Simulation summary

When the point defect P_{B} (7-fold site) in rhombohedral NiB4 [R-3m, #166] (substitution level 1/52) is calculated with HSE06 hybrid DFT, the DOS near E_F (about ±0.4 eV) is 0.111 states/eV per atom.
When the point defect Mn_{Ca}^{×} in a sheet of MnCa2Br6 (27-atom supercell) is calculated with DFT (PBEsol), the cell spin magnetic moment is 20 μ_B and the maximum local spin moment is 4.507 μ_B.
When the (11-20) surface of SrFeO6I [P312] (10.4 Å film) is calculated with HISS (remark: not the ground state), the maximum local spin moment is 3.283 μ_B.
We ran PBEsol+DMFT on tetragonal PdPt4CrP [P4/mmm, #123] and found that its maximum dynamically screened moment of a d shell in the paramagnetic state is 3.766 μ_B and its largest instantaneous d-electron local moment is 3.954 μ_B.
We ran HSE06 hybrid DFT on the point defect La_{Y} in rhombohedral Zn4Sc2YMg [R-3m, #166] (25% La-doped) and found that its DOS near E_F (about ±0.4 eV) is 0.509 states/eV per atom.
When Mg substituting for In in TiAl3-type Pd3In [I4/mmm] (1 in 8) is calculated with PET-MAD-S 1.6 (machine-learned potential), the energy of substitution is 0.20 eV.
We ran r2SCAN meta-GGA on Al substituting for In (site 1 of 3) in Rh4NiIn5 [P4/mmm] (1 in 20) and found that its DOS near E_F (about ±0.4 eV) is 0.431 states/eV per atom.
We ran MVS on trigonal V2WTaS8 [P3m1, #156] and found that its DOS near E_F (about ±0.4 eV) is 0.273 states/eV per atom, its spin polarization near the Fermi level is -37.21 % and its maximum local spin moment is 0.949 μ_B.